DFT results

At the HSE06 on r²SCAN+rVV10 geometries level, layered hexagonal (held flat) Al0.75Sc0.25N with Be on 2.08% of the cation sites and O on 2.08% of the anion sites (stress-free, one quasi-random Al35Sc12BeN47O cell) (remark: not checked against measurements) shows a VBM position with the wurtzite VBM as zero, anion-aligned of 1.31 eV and a lowest unoccupied level relative to that of the wurtzite phase, aligned at the anions of -0.39 eV.